When K2BrClF2 [Cmcm] is calculated with HSE06, the calculated band gap is 4.55 eV.